Calculated properties

| compound | symmetry | system | theory | remark | solute–vacancy binding energy (positive = attractive) [eV] |
|---|---|---|---|---|---|
| V2N | P-31m | Mg migration by the vacancy mechanism, on V's site, paired with a vacancy of V | optB86b-vdW on r2SCAN geometries | not checked against measurements | 0.27 |
| hexagonal HfB2 | P6/mmm, no. 191 | vacancy-assisted tungsten migration, on the Hf sublattice, in a pair with one Hf vacancy | DFT (r2SCAN) | not checked against measurements; may not be converged with the cell's size | 0.65 |